Computed values

Formula & Space group & Method & Result & measured \\
\hline
GaSe & P-6m2 & r2SCAN+rVV10 & electron eff. mass (ab plane) 0.25 mₑ; electron effective mass along the c axis 0.33 mₑ & GaSe (phase not stated): electron mass 0.17 m_e (in the basal plane, direct-gap conduction band minimum), electron mass 0.3 m_e (along c, direct-gap conduction band minimum) \\
chalcopyrite NaPN₂ & - & r²SCAN & electron eff. mass (ab plane) 1.2 mₑ; electron effective mass along the c axis 0.59 mₑ & - \\
CsNa2TiCl6 & P1 & r2SCAN+U+rVV10 & electron effective mass along an axis tilted 10 degrees from [101] 6.2 mₑ; electron effective mass along an axis tilted 19 degrees from [11−1] 26 mₑ; electron effective mass along an axis tilted 25 degrees from [011] 36 mₑ & - \\
GeSe₂ (germanium diselenide) & #43 & r2SCAN+rVV10 & me* along a 1.2 mₑ; conduction-band effective mass along b 1.7 mₑ; electron effective mass along the c axis 2.4 mₑ & - \\